Computed values

Crystal & Symmetry & Case & Theory & Remark & Result \\
\hline
a-InGaO (In:Ga = 1:5) & - & O atom (bonded to 3 Ga; 3.08 Å from the defect) at an O vacancy (charge 0; the missing O was bonded to 3 Ga; nearest metals Ga at 1.4 Å, Ga at 1.8 Å, Ga at 2.2 Å, Ga at 3.4 Å and Ga at 3.4 Å) & r2SCAN & such values missed their lab check; a learned potential made the glass & ¹⁷O QCC (C_Q) 6.36 MHz; electric-field-gradient (EFG) asymmetry η 0.52 \\
amorphous In-Ga-Zn oxide (In:Ga:Zn = 1:2:1) & - & O atom (bonded to 1 In, 1 Ga and 2 Zn; to 1 In, 1 Ga and 1 Zn without the defect; 3.02 Å from the defect) at an O vacancy with one H 3.9 Å away (charge -1; as H on metal; the missing O was bonded to 1 In and 2 Ga; the metals nearest to the vacant site are In at 1.4 Å, Ga at 1.7 Å, Zn at 2.2 Å, Ga at 2.8 Å and Zn at 3.6 Å) & r2SCAN & not checked against measurements; a learned potential made the glass; metals trap two of the electrons, and in HSE06 such forms are almost never as stable as charge +1; without the cell's charged background, about 0.2 eV higher per unit of positive charge; with the core hole its sign may differ & initial-state O 1s core-level shift (CLS) from the mean O binding energy in the defect-free film -0.15 eV; initial-state contribution to the O 1s binding energy shift, referenced to the same atom with no defect present -0.20 eV \\
Hf(cyclo[CCHCHCHCH])Cp adsorbed on Si-terminated HfSi(210) (axes b < c < a) & - & - & rev-vdW-DF2 & - & r$_{max}$(C–C), adsorbate-internal bonds 1.47 Å \\
adsorbate-free AlN(10-10) & - & reaction CBr4(g) → CBr3* + Br* (dissociative adsorption; CBr3 goes to the Al atom and Br to the N atom) at two bonded surface atoms (bare Al and bare N), cell area 1.23 nm² & rev-vdW-DF2//r²SCAN+rVV10 & not checked against measurements & reactant E$_{ad}$ (negative for exothermic adsorption) -1.31 eV \\
Ca,W co-doped antipolar orthorhombic Pbca HfO$_2$ with 3.12% Ca and 3.12% W on the cation sites & - & zero pressure, one Hf$_{30}$CaWO$_{64}$ SQS & PBEsol & not checked against measurements & shortest axis of the pseudocubic unit cell 4.995 Å; pseudocubic lattice parameter b$_{pc}$, with a$_{pc}$ ≤ b$_{pc}$ ≤ c$_{pc}$ 5.052 Å; longest pseudocubic lattice constant 5.219 Å \\
Si(100)-(2×1), with one Cl on each dimer atom & - & one impact of a neutral 50 eV Xe atom, incident along the normal, aimed at a point 0.1 Å from the highest Si atom, on a line that passes 0.75 Å from Cl 1.9 Å above the top and 0.10 Å from Si at the top, slab at 0 K & r²SCAN molecular dynamics & one trajectory, not a mean & largest depth attained by Xe along the inward normal from the uppermost host atom (negative above it) 1.76 Å; projectile–Cl d$_{min}$ over the whole run 1.90 Å; projectile–Si d$_{min}$ over the whole run 2.40 Å; peak recoil kinetic energy of any single Si atom in the slab 8.95 eV; peak recoil kinetic energy of any single Cl atom in the slab 23.48 eV \\
hexagonal AlTi$_2$N & P6$_3$/mmc, No. 194 & B$_\text{i}$ migration, slowest axis ∥ [001] & r²SCAN + harmonic transition-state theory & not checked against measurements & log10 of the diffusion coefficient in m²/s at 100 °C -74.0; log10 of the diffusion coefficient in m²/s at 400 °C -43.4; log10 of the diffusion coefficient in m²/s at 800 °C -29.3; effective activation energy of diffusivity, −k$_B$ d(ln D)/d(1/T), at 400 °C 5.07 eV; log10 of the diffusion pre-exponential factor D$_0$ (m²/s) at 400 °C -5.5 \\
vapor-phase ligand metathesis of BBr$_3$ with SiH$_2$Cl$_2$ giving BHBr$_2$ and SiHBrCl$_2$ & - & - & ωB97M-V//ωB97X-D3(BJ) & not checked against measurements & enthalpy change from reactants to products at 298 K -26.2 kJ/mol; molar Gibbs energy change on reaction at 100 °C and a pressure of 1 bar -31.7 kJ/mol; molar Gibbs energy change on reaction at 200 °C and a pressure of 1 bar -33.2 kJ/mol; molar Gibbs energy change on reaction at 300 °C and a pressure of 1 bar -34.6 kJ/mol; molar Gibbs energy change on reaction at 400 °C and a pressure of 1 bar -36.1 kJ/mol \\
GeH$_4$ on aminated monoclinic HfO$_2$(001) bearing 3.8 nm⁻² bridging NH$_2$ and 3.8 nm⁻² bridging OH & - & intact molecule, surface coverage 0.95 nm^-2 & r²SCAN+rVV10 & the surface is metastable, as it has a lower form & net atoms-in-molecules (Bader) charge on the adsorbate 0.01 e; E$_{vac}$(after adsorption) − E$_{vac}$(before adsorption) -0.08 eV \\
interstitial Ga near the a-SiO$_2$/a-InGaZnO$_4$ interface in structure model 2 & - & depth of 2.3 Å in amorphous SiO$_2$ from interface 2, 5 O neighbor(s) in charge state +3, 1 O neighbor(s) in charge state +1 & HISS & one site in one model; shallow levels aren't counted; its depth differs with its charge & preferred charge state for a Fermi level at the valence band top of amorphous InGaZnO$_4$ 3 e; q(E$_F$ = E$_{CBM}$), a-InGaZnO$_4$ 1 e \\
IrCl(CO)$_3$* dissociation into IrCl(CO)$_2$* and CO* on Zn-precovered Ir(111) (15.5 Zn/nm²) & - & supercell area of 1.03 nm² & harmonic transition-state theory on optB88-vdW//rev-vdW-DF2 & the same calculation in rev-vdW-DF2 missed its lab check on clean surfaces' barriers; the barrier may be too high, as the path starts above the reactants' lowest state; the path may rise further; only an estimate, as no saddle converged; may be too fast, as any rise to the separated fragments isn't counted; further bonds break past the saddle & log10 of the probability of reaction per surface impingement from the gas at 300 °C -3.9 \\
decomposition of surface-bound N$_2$O to surface-bound NO and N on Rh(111) with 9.9 coadsorbed O atoms per nm² & - & supercell area of 1.01 nm² & harmonic transition-state theory on RPBE//rev-vdW-DF2 & the layer rearranges into a higher form than its reference, and a lower one may exist; the barrier may be far too high, as the path may not begin at the reactant's lowest pose; the search may have missed a lower arrangement of the layer; the saddle is mainly another motion than the bond's breaking & log10 of the reverse rate coefficient in s⁻¹ per surface site at 300 °C, for unit coverages of the reacting species 6.6 \\
α-aluminum(III) oxide & R-3c, No. 167 & Nb substituting for Al (Nb$_\text{Al}$), charge +1, spin 1/2, about C1 symmetry, nucleus: O with 3 Al at 1.86 to 2.03 Å and 1 Nb at 2.09 Å, 2.09 Å from the atom with the most spin & PBEsol on HSE06 geometries & - & isotropic hyperfine interaction with the oxygen-17 nucleus -2.95 MHz; axial component of the ¹⁷O hyperfine tensor, (A∥ − A$_{iso}$)/2 -4.72 MHz; nuclear quadrupole coupling constant of ¹⁷O 2.62 MHz; Voronoi atomic spin population ρ 0.042 electrons \\
amorphous InGaZn$_4$O$_7$ capped with amorphous HfO$_2$ & - & O atom (bonded to 1 H at 1.00 Å and 2 Hf at 2.07 to 2.21 Å; bonded to the added H; 2.2 Å into the amorphous HfO2 from the interface) at an O vacancy with added 2 H (charge +4; 1.8 Å into the amorphous HfO2 from the interface) in a stack & HSE06 ΔSCF & atoms' shifts narrowly missed their lab check; one small model of the interface; includes a wider rearrangement of the stack; the passivant doesn't stay bonded at the defect & O 1s binding energy shift with respect to the same atom without the defect 2.38 eV \\
amorphous indium gallium zinc oxide with an atomic ratio of In:Ga:Zn = 2:1:3 & - & In atom (bonded to 5 O; to 6 O without the defect; 2.50 Å from the defect) at an O vacancy (charge +2; the missing O was bonded to 3 In and 1 Zn; nearest metals In at 2.2 Å, Zn at 2.4 Å, In at 2.4 Å, In at 2.5 Å and Zn at 2.8 Å) & LAK on r²SCAN geometries & such values missed their lab check, which had only other elements; a learned potential made the glass & quadrupole coupling constant C_Q of ¹¹⁵In 187 MHz \\
cubic burnt lime & Fm-3m, No. 225 & fully relaxed (001)[110] shear deformation & PBEsol & - & true (Cauchy) shear stress when sheared by 21% 12.5 GPa; true (Cauchy) shear stress when sheared by 24.5% 13.1 GPa; true (Cauchy) shear stress when sheared by 28% 13.2 GPa; true (Cauchy) shear stress when sheared by 31.5% 12.9 GPa \\
hydroxylated wurtzite ZnO(0001), with 5.6 bridging OH per nm² & - & reaction O-Sn(OMe)3* + H2O → O-Sn(OH)(OMe)2* + MeOH (co-reactant's ligand exchange; following O-H* + Sn(OMe)4 → O-Sn(OMe)3* + MeOH; the grafted Sn is bonded to one O and one OH of the surface), 1.08 nm² cell & ωB97M-V//r²SCAN+rVV10 & not checked against measurements; the polar slab has an unscreened field & pre-reaction adsorption energy, negative when bound -1.19 eV; reaction energy from separated reactants to separated products -0.02 eV; reaction energy to the adsorbed product state, referenced to the separated reactants, before desorption -0.66 eV; desorption energy of the gaseous product 0.64 eV \\
amorphous indium gallium zinc oxide with an atomic ratio of In:Ga:Zn = 2:1:1 & - & O atom (neighbours Ga at 1.86 Å (which has 5 O), Ga at 1.88 Å (5 O), Zn at 2.10 Å (4 O), In at 2.14 Å (6 O)), pristine structure from quench run 8, 1 eV line broadening, absolute energy scale set by the measured peak of ZnO & LAK with a full core hole on r²SCAN geometries & such values missed their lab check; a learned potential made the glass & O K-edge absorption threshold (taken at a cross-section of 0.25 Mb) 533.04 eV; intensity-weighted mean energy of the O K-edge absorption (528–548 eV) 538.89 eV; 1st peak energy in O K-XANES (of 2 peaks) 535.0 eV; O K-edge absorption peak energy (2nd of 2 peaks) 537.7 eV \\
shorted metal-ferroelectric-metal structure of Pca2_1 Hf$_{0.5}$Zr$_{0.5}$O$_2$(001) with W(110) as top and bottom electrodes & - & 8 cation planes thick, ordered alloy, bcc W strained to fit the film, abrupt single-domain model, polarization counted from cubic fluorite, with Mg in place of all the outermost cations and 1 O removed for each outermost cation at its top interface, polarized toward the top interface & r²SCAN+rVV10 & not checked against measurements; the film became distorted at an interface & out-of-plane electric field in the film (negative when opposite to the polarization) 4.2 MV/cm \\
otherwise H-terminated diamond (110) surface & - & reaction H(g) + CH3* → CH4(g) (abstraction by a radical) at a surface C atom, H on an adjacent C, 1.07 nm² surface cell & ωB97M-V//r²SCAN+rVV10 & r2SCAN+rVV10 missed its lab check on barriers & ΔE‡ (from the adsorbed state) 1.13 eV; TS energy vs. separated reactants 1.17 eV; reverse reaction barrier relative to the adsorbed product state 3.02 eV; E$_a$,overall incl. desorption (largest energy increase from any state to a later one) 1.17 eV \\
In$_2$O$_3$ in the amorphous phase & - & O atom (of a hydroxyl; neighbours In at 2.19 Å (which has 5 O), In at 2.31 Å (6 O), In at 2.47 Å (5 O); H at 0.974 Å; 0.97 Å from the defect) at interstitial H (charge +1; as a hydroxyl; nearest metals In at 2.6 Å, In at 2.7 Å, In at 3.1 Å, In at 3.3 Å and In at 3.4 Å), broadening of 1 eV, energy axis shifted so the ZnO peak matches experiment & LAK with a full core hole on r²SCAN geometries & such values missed their lab check; a learned potential made the glass; includes a lasting rearrangement of the glass & O K-edge absorption threshold (taken at a cross-section of 0.25 Mb) 533.02 eV; intensity-weighted mean energy of the O K-edge absorption (528–548 eV) 539.13 eV; 1st peak energy in O K-XANES (of 3 peaks) 535.1 eV; O K-edge absorption peak energy (2nd of 3 peaks) 538.2 eV; O K-edge absorption peak energy (3rd of 3 peaks) 543.6 eV \\
cubic zinc-blende Al$_{0.75}$Sc$_{0.25}$N with 2.08% of the cations substituted by Ca and 2.08% by Si & - & zero pressure, one Al$_{34}$Sc$_{12}$SiCaN$_{48}$ SQS & HSE06 on r²SCAN+rVV10 geometries & not checked against measurements & VBM position with the wurtzite VBM as zero, anion-aligned 0.31 eV; ΔCBM vs. wurtzite, anion alignment -0.86 eV \\
cubic ruthenium monosilicide & Pm-3m, No. 221 & vacancy-mediated migration of La, substitutional on the Si site, paired with V_Si & PBEsol on r²SCAN geometries & not checked against measurements & E$_b$(solute–vacancy), with E$_b$ > 0 for attraction 0.06 eV \\
W2N & I41/amd & free-standing 0.93 nm diameter [100] nanowire, 24 atoms per repeat, as W16N8, 300 K, current along the wire & RPBE on rescaled r²SCAN geometries & not checked against measurements & ballistic conductance at E − E$_F$ = -0.2 eV 4.78 G₀; ballistic conductance at E − E$_F$ = -0.1 eV 4.05 G₀; ballistic conductance at E − E$_F$ = +0.1 eV 5.04 G₀; ballistic conductance at E − E$_F$ = +0.2 eV 5.11 G₀ \\